DFT results

According to r2SCAN meta-GGA, the (111) facet of Li2PdSb (No. 225) (remark: perhaps lowered by a distortion) has a surface energy of 0.43 J/m2.